rearranged form of amorphous HfO2 with F, then modified (O replaced by 2 F: 1.7 per nm²), recoil ejection of HfF from the surface, kick along the outward normal to the group HfF as a whole, which has 1 Hf-O and 6 Hf-F bonds to the surface and whose Hf lies 1.76 Å below the highest atom, 1.19 nm² cell at 0 K, one trajectory after a recoil of 16.27 eV, the departing fragment being the kicked atoms with any ligands that hung on them, less any that have broken away by r²SCAN molecular dynamics (remark: may be off, as the trajectory didn't conserve energy well; a learned potential made the glass) -> force opposing the fragment's departure at 143.41 fs -3.33 eV/Å, force opposing the fragment's departure at 166.9 fs 1.37 eV/Å, force opposing the fragment's departure at 193.82 fs -0.04 eV/Å